m-O2Zr, C substitutional on O next to an Y substitutional on Zr, q = +3, 3-fold coordinated O site, host O–Zr bond lengths 2.05–2.16 Å
functional: r²SCAN
Bader charge of O (one atom 3.7 Å from the defect's centre): -1.35 e
Bader charge of O (one atom 4.2 Å from the defect's centre): -1.31 e
Bader charge of O (one atom 4.3 Å from the defect's centre): -1.34 e
Bader charge of O (one atom 4.4 Å from the defect's centre): -1.36 e
Bader charge of O (one atom 5.5 Å from the defect's centre): -1.33 e

amorphous Al2O3 bearing 7.2 OH groups per square nanometer, surface O atom (bonded to H and 2 Al, and to Hf of the adsorbate; donating an H bond to O; 1.3 Å below the adsorbate-free surface's top heavy atom) beside intact adsorbed Hf(OtBu)4, surface coverage 0.45 nm⁻²
functional: r2SCAN on r2SCAN+rVV10 geometries
remark: one small patch, and a learned potential made the glass; the surface is metastable, as it has a lower form; partly dissociated, with a bond stretched by over 18%; a bond of the surface opens
Bader charge of O (ground state): -1.50 e
Bader charge of O (with the core hole, counting its charge): -0.93 e

α-quartz SiO2(10-10) with 7.6 vicinal silanols per nm², surface O atom (bonded to H and Si, and to Hf of the adsorbate; donating an H bond to O; level with the adsorbate-free surface's top heavy atom) beside intact adsorbed HfCl4, coverage 0.76 per nm²
functional: r2SCAN on r2SCAN+rVV10 geometries
Bader charge of O (ground state): -1.53 e
Bader charge of O (with the core hole, counting its charge): -0.91 e

HfO2(-111) (monoclinic, hydroxylated, 2.3 terminal OH nm⁻² + 2.3 bridging OH nm⁻²), surface O atom (bonded to 3 Hf, and to Si of the adsorbate; 0.9 Å below the adsorbate-free surface's top heavy atom) beside intact adsorbed SiBr4, surface coverage 0.76 nm⁻²
functional: r2SCAN on r2SCAN+rVV10 geometries
remark: partly dissociated, with a bond stretched by over 18%; at best metastable, as a reacted form is lower
Bader charge of O (ground state): -1.49 e
Bader charge of O (with the core hole, counting its charge): -0.90 e